Calculated properties

We ran HSEsol on AuTlI$_{4}$ (space group C2/m, No. 12) and found that its calculated E$_{g}$ is 1.0 eV.

When MgTiN$_{2}$ (space group P3m1, No. 156) is calculated with HSE, the calculated E$_{g}$ is 2.6 eV.

We ran TASK on In$_{3}$AlSbP$_{2}$As (space group Ima2, No. 46) (+1% equibiaxial strain in (001)) and found that its calculated E$_{g}$ is 1.0 eV.

When Ti2WAl2 (space group C2/m) (+1.2% biaxial strain in the (001) plane) is calculated with HSE, the calculated E$_{g}$ is 0.0 eV.

When CuAgC$_{8}$N$_{6}$ (space group Cm, No. 8) is calculated with r2SCAN0, the calculated E$_{g}$ is 5.1 eV.

When Sn$_{2}$NiF$_{6}$ (space group P$\bar{3}$, No. 147) (spin-polarized, FM) is calculated with LDA+U, the calculated E$_{g}$ is 3.1 eV.

We ran HSE06+D3 on tetragonal CHN (space group I4mm, No. 107) (at p = 2 GPa) and found that its calculated E$_{g}$ is 8.0 eV.

We ran HISS on ε-Ag$_{3}$Sn (space group Pmmn, No. 59) (biaxially strained by +2% in the (100) plane, cell otherwise fixed) and found that its calculated E$_{g}$ is 0.0 eV. Measurements on unstrained Ag3Sn (Pmmn) find a band gap of 0 eV (a metal, no gap).

When Zr$_{2}$VFe$_{3}$ (space group R$\bar{3}$m, No. 166) (120° spin structure) is calculated with GGA-PBEsol, the calculated E$_{g}$ is 0.0 eV.

We ran r²SCAN on Ir3AgCu4 (space group Cm) (+1% biaxial strain in the (001) plane) and found that its calculated E$_{g}$ is 0.0 eV.

When AgS$_{2}$TaO$_{7}$ (space group Cmcm, No. 63) is calculated with DD-r2SCANH, the calculated E$_{g}$ is 4.5 eV.

When rocksalt tantalum carbide (space group Fm$\bar{3}$m, No. 225) (-1.2% equibiaxial strain in (111)) is calculated with HSE12, the calculated E$_{g}$ is 0.0 eV.

When Rn (space group Fm-3m) is calculated with PBE0-1/3, the calculated E$_{g}$ is 7.4 eV.

When Sr$_{2}$PdGa$_{3}$ (space group P6$_{3}$/mmc, No. 194) is calculated with GGA-PBEsol, the calculated E$_{g}$ is 0.0 eV.

When MgPb$_{2}$ZnTe$_{4}$ (space group I$\bar{4}$, No. 82) is calculated with GGA-PBEsol, the calculated E$_{g}$ is 0.8 eV.

We ran PBEsol+DMFT on CrCo$_{2}$PtN (space group P4/mmm, No. 123) and found that its calculated E$_{g}$ is 0.0 eV.